At the optB86b-vdW level, an anti-aligned PtSe2 bilayer with a lateral offset midway between those of AbC AcB and AbC BaC stacking (in-plane lattice strained -4% along both axes, site letters run upward, cations lowercase and anions uppercase) (remark: not checked against measurements; sensitive to the choice of valence shells) shows an energy referenced to the AbC AcB stacking order of 21.98 meV per unit cell and a spacing of the atomic planes bounding the van der Waals gap of 3.129 angstrom.
According to optB86b-vdW, an antiparallel bilayer of SnS2 on HfS2 in AbC CbA stacking (sites lettered from the bottom, anions in capitals, strained to a common lattice) (remark: not checked against measurements; sensitive to the choice of valence shells) has an energy referenced to the AbC AcB stacking order of 73.06 meV per unit cell and a spacing of the atomic planes bounding the van der Waals gap of 3.566 angstrom.